Calculated properties

Crystal	Space group	Method	Result
AlOF	Pmmn	HSE06	calculated electronic band gap 7.72 eV
antifluorite Rb2Te	Fm-3m	r²SCAN	formation enthalpy -1.21 eV atom⁻¹
PbCa3	Pm-3m, no. 221	PBE	ρ_calc 4.15 g/cm^3; energy relative to competing phases 36 meV atom⁻¹; cohesive energy E_c 2.55 eV atom⁻¹; electronic density of states at the Fermi level N(E_F) 0.28 per eV per atom
ZnCu2B2S5	P1, no. 1	r²SCAN	magnetic moment per atom 0.00 μB/atom